## the gas-phase dissociative electron attachment e⁻ + 1-C4F8 → CF3CF2CFCF⁻ + F, parent molecule: octafluoro-1-butene
B2GP-PLYP-D3(BJ)//ωB97X-D3(BJ) results
remark: not checked against measurements
minimum energy thermochemically required for the reaction at 0 K: 2.46 eV

## dissociative electron ionisation of an isolated WHF4 molecule giving neutral WF4, H⁺ and 2 outgoing electrons
B2GP-PLYP-D3(BJ)//ωB97X-D3(BJ) results
remark: not checked against measurements
minimum energy thermochemically required for the reaction at 0 K: 15.83 eV

## gas-phase dissociative ionization e⁻ + InH2(hmds) → InH(hmds) + H⁺ + 2 e⁻, hmds: bis(trimethylsilyl)amido
ωB97M-V//ωB97X-D3(BJ) results
remark: not checked against measurements
minimum energy thermochemically required for the reaction at 0 K: 16.45 eV

## dissociative electron attachment to gas-phase SnH(OH)3 producing SnH(OH)2⁻ and OH
B2GP-PLYP-D3(BJ)//ωB97X-D3(BJ) results
remark: not checked against measurements
minimum energy thermochemically required for the reaction at 0 K: 1.51 eV

## gas-phase DI channel e⁻ + BFI → 2e⁻ + BF⁺ + I
r2SCAN-D4//ωB97X-D3(BJ) results
remark: not checked against measurements
minimum energy thermochemically required for the reaction at 0 K: 12.43 eV

## the gas-phase dissociative ionization e⁻ + RuO2I → RuOI⁺ + O + 2 e⁻
ωB97M-V//ωB97X-D3(BJ) results
remark: not checked against measurements; unsure, as CCSD(T) disagrees; a ground state's spin is unsure; spin-contaminated
minimum energy thermochemically required for the reaction at 0 K: 13.57 eV

## dissociative attachment (e + Ca(OH) → OH⁻ + Ca, gas phase)
ωB97M-V//ωB97X-D3(BJ) results
remark: not checked against measurements
minimum energy thermochemically required for the reaction at 0 K: 2.21 eV

## the gas-phase dissociative ionization e⁻ + CFClBr → CFCl⁺ + Br + 2 e⁻
r2SCAN-D4//ωB97X-D3(BJ) results
remark: not checked against measurements
minimum energy thermochemically required for the reaction at 0 K: 12.01 eV

## gas-phase dissociative electron attachment e⁻ + TiPhCl3 → TiPhCl2 + Cl⁻
B2GP-PLYP-D3(BJ)//ωB97X-D3(BJ) results
remark: not checked against measurements
minimum energy thermochemically required for the reaction at 0 K: 0.82 eV

## the gas-phase ion-pair formation e⁻ + SnH3(NHMe) → SnH2(NHMe)⁺ + H⁻ + e⁻
B2GP-PLYP-D3(BJ)//ωB97X-D3(BJ) results
remark: not checked against measurements
minimum energy thermochemically required for the reaction at 0 K: 9.12 eV

## dissociative ionization channel Pd(allyl)(g) + e⁻ → Pd⁺(g) + allyl(g) + 2 e⁻
CCSD(T)//ωB97X-D3(BJ) results
remark: not checked against measurements
minimum energy thermochemically required for the reaction at 0 K: 9.99 eV

## gas-phase dissociative ionization e⁻ + Hf(SiH3)(OMe)3 → Hf(SiH3)(OMe)2⁺ + OCH3 + 2 e⁻
B2GP-PLYP-D3(BJ)//ωB97X-D3(BJ) results
remark: not checked against measurements
minimum energy thermochemically required for the reaction at 0 K: 11.51 eV

## the gas-phase ion-pair formation e⁻ + MoCp(OH)2 → Mo(OH)2⁺ + Cp⁻ + e⁻
r2SCAN-D4//ωB97X-D3(BJ) results
remark: not checked against measurements; a ground state's spin is unsure
minimum energy thermochemically required for the reaction at 0 K: 8.65 eV

## gas-phase dissociative ionization e⁻ + 1,3-C4F6 → CF2CFCFCF⁺ (rearranged) + F + 2 e⁻, parent molecule: hexafluoro-1,3-butadiene
r2SCAN-D4//ωB97X-D3(BJ) results
minimum energy thermochemically required for the reaction at 0 K: 12.51 eV

## gas-phase dissociative ionization e⁻ + Zr(NH2)(NMe2) → Zr(NMe2)⁺ (rearranged) + NH2 + 2 e⁻
B2GP-PLYP-D3(BJ)//ωB97X-D3(BJ) results
remark: not checked against measurements; a ground state's spin is unsure
minimum energy thermochemically required for the reaction at 0 K: 9.90 eV

## gas-phase dissociative electron attachment e⁻ + Si(NMe2)3(OEt) → Si(NMe2)2(OEt) + NMe2⁻
PBE0-D3(BJ)//ωB97X-D3(BJ) results
remark: not checked against measurements
minimum energy thermochemically required for the reaction at 0 K: 3.66 eV